When the reaction RhO(cod)* → RhO* + cod* on Rh(211) (cod: 1,5-cyclooctadiene) is calculated with rev-vdW-DF2 (remark: this method missed its lab check), the activation energy from the adsorbed reactant is 0.64 eV.